First-principles data

When an atomically thin sheet of Sb2S3 (R-3m) (1-layer-thick film) is calculated with PBE+D3, the heat of formation is -0.2 eV per atom.